Calculated properties

YScAlInN4 in Cm; AM05 (remark: doubtful: it includes the strain energy of another functional's geometry); formation enthalpy: -1.0 eV atom⁻¹
Ta3CN2 in P-6m2, S atom occupying a N lattice site (site 1 of 2), on 1 of 16 sublattice sites; r2SCAN; electronic density of states near the Fermi level (within about 0.4 eV): 0.326 states/eV per atom
RaGa2Br6 in R3, 2D slab, 2L; rev-vdW-DF2 (remark: doubtful); ionisation energy: 6.9 eV
Hf2ZrS2Se4 in P-3m1, Sb atom occupying a Zr lattice site, on 1 of 4 sublattice sites; r2SCAN+D3(BJ); unit-cell edge length a: 3.739 Å; length of lattice vector c: 18.29 Å; doped-site bond distance d_avg, averaged over the 6 nearest neighbours: 2.717 Å; relative change in volume per atom: 0.838 %
In6PAs2Sb3 in P3m1, S atom occupying a P lattice site, on 1 of 4 sublattice sites; vdW-DF (remark: doubtful: it includes the strain energy of another functional's geometry); substitutional energy: -0.7 eV
NbPt12Al3 in P4/mmm, neutral Pt vacancy defect (site 1 of 5), 32-atom supercell, elemental reference states; PBEsol; E_f: 2.1 eV
La2Ni3Si2(001) in C2/m, thickness t = 11.9 Å; PBEsol; electronic density of states near the Fermi level (within about 0.2 eV): 0.698 states/eV per atom
Ti4CoRu5Ir2Al4 in I4mm, widely separated impurity pair; optB88-vdW; electronic density of states near the Fermi level (within about 0.4 eV): 0.299 states/eV per atom
Pd2SnSe3 in P-3m1, (0001) surface, 5.0 Å film; HISS; work function: 4.2 eV
MgLa2Cu4Si3 in C222, Zn substituting for Si (5-fold site), 1 in 9; N12; electronic density of states near the Fermi level (within about 0.4 eV): 0.481 states/eV per atom
SnPtS3Se in Cm; rVV10; hole effective mass (harmonic mean over directions): 0.521 m_e; G_VRH: 23.47 GPa; isotropic Young's modulus in the Voigt–Reuss–Hill (VRH) scheme: 59.18 GPa; ν_H: 0.261
WMoIrAg in Pmm2, neutral Ag vacancy (next to 4 Ag, 2 Mo and 6 W), 32-atom cell, from the pure elements; r2SCAN; E_f: 1.5 eV
RuNi2Ga3(110) in P4/mmm, thickness t = 8.5 Å; PBEsol; theoretical band-gap energy: 0.0 eV
CsGaS3 in P21/c, Ge substituting for Ga, 1 in 8; r2SCAN; substitutional energy: 2.2 eV
SrYGa in P4/nmm, neutral Y vacancy defect, cell size N_atoms = 24; HSE06; electronic density of states near the Fermi level (within about 0.4 eV): 0.655 states/eV per atom
La2ScIr4Sb3 in C222, Cu atom occupying an Ir lattice site (site 1 of 3), on 1 of 12 sublattice sites; r2SCAN; substitutional energy: 0.3 eV
HfRh6Ge3P in P-6m2, neutral H at an interstitial site, 33-atom supercell, elemental reference states; r2SCAN+D3(BJ)+SOC (remark: doubtful: it includes the strain energy of another functional's geometry); E_f: 0.5 eV
BaB2GeO6 in R-3; PBEsol; G_VRH: 49.64 GPa; isotropic Young's modulus in the Voigt–Reuss–Hill (VRH) scheme: 130.8 GPa; elastic stiffness constant C11: 269.3 GPa; elastic stiffness constant C12: 79.56 GPa
CaCdI4 in C2/m; HSE06+D3; theoretical band-gap energy: 3.4 eV
Cu2ZnGeS3Te in Cm, neutral Zn vacancy defect, cell size N_atoms = 32; LDA; theoretical energy gap between occupied and unoccupied states: 0.000 eV
BaCoGa4 in Pmma, Cu atom occupying a Co lattice site, on 1 of 4 sublattice sites; HSE06; electronic density of states near the Fermi level (within about 0.4 eV): 0.300 states/eV per atom
EuFe2Si2 in I4/mmm; PBEsol (remark: doubtful); electronic density of states near the Fermi level (within about 0.2 eV): 1.509 states/eV per atom; spin polarization ratio near the Fermi energy: 65.95 %; maximum atom-resolved spin moment: 6.593 μ_B
Ca2Pt3PdAl4 in P-4m2, Ag atom occupying a Pt lattice site (4-fold site), on 1 of 12 sublattice sites; HSE06 (remark: doubtful: it includes the strain energy of another functional's geometry); substitutional energy: 2.2 eV
Mg3FeAl9Si5 in P-62m, Cu atom occupying an Al lattice site (3-fold site), on 1 of 18 sublattice sites; HSE06; electronic density of states near the Fermi level (within about 0.4 eV): 0.173 states/eV per atom